cubic MgTe (magnesium telluride) (space group F-43m, no. 216), +1% uniaxial strain along [001] by LAK -> energy relative to the unstrained cell 0.279 meV/atom, uniaxial stress, positive in tension 0.264 GPa
cubic Co4HfRh (space group F-43m, no. 216), on the lattice of NbRhCo4 by DFT-HSE06 -> magnetic moment 1.24 μB/atom
Ti2HfZn (space group I4/mmm) by PET-OMat-S (machine-learned potential) -> volume 17.6 Å³/atom
TiAlH6 (space group R-3) by DFT-PBEsol -> lowest optical phonon at the zone centre (negative if imaginary) -552.3 cm⁻¹
full-Heusler AlCo2Fe, -3.6% uniaxial strain along [001] by DFT-r2SCAN (remark: without LO-TO splitting) -> highest zone-center phonon 379 cm-1
VHf2WC4 (space group Pmmm) by MACE-MPA-0 (machine-learned potential) -> shear modulus (Hill average) 184.6 GPa, Young's modulus (Hill average) 459.2 GPa, Poisson's ratio (Hill average) 0.244, longitudinal speed of sound in a polycrystal 6.758 km/s, transverse speed of sound in a polycrystal 3.934 km/s, elastic Debye temperature 581.9 K
monoclinic Na2O7P2Pt2S (space group Cm, no. 8) by WC -> formation energy -1.47 eV/atom
orthorhombic GaIn4P4Sb (space group Imm2, no. 44) by DFT-r2SCAN -> theoretical band gap 0.44 eV
trigonal Al2As2InP (space group P3m1, no. 156) by MS2 -> theoretical smallest direct gap 1.485 eV
trigonal Al2CaGe2 (space group P-3m1, no. 164), on the lattice of YAl2Ge2 by PBEsol+SOC -> density of states within about 0.2 eV of the Fermi level 0.183 states/eV per atom
triclinic CuF6Ge (space group P-1, no. 2), -1.5% biaxial strain in the (001) plane, other dimensions held by r²SCAN+rVV10 -> largest spin moment on one atom 0.822 μB
tetragonal NiRh2Sb (space group I4/mmm, no. 139) by HISS -> volume 14.3 Å³/atom